Compound & System & Theory & Weight of Ga-centered 4s orbitals in the rearranged anion's excess-electron orbital [%] & Weight of Ga-centered 4p orbitals in the rearranged anion's excess-electron orbital [%] & Weight of Cl-centered 3p orbitals in the rearranged anion's excess-electron orbital [%] & Weight of O-centered 2p orbitals in the rearranged anion's excess-electron orbital [%] & Added-electron MO fraction not in occupied free-atom subshells, rearranged anion [%] & r_rms of the excess-electron orbital (rearranged anion) [Å] \\
\hline
gaseous GaCl2(dmae) & name: dichloro(2-dimethylaminoethoxo)gallium & ωB97M-V//ωB97X-D3(BJ) & 34 & 26 & 23 & 6 & 6 & 2.0 \\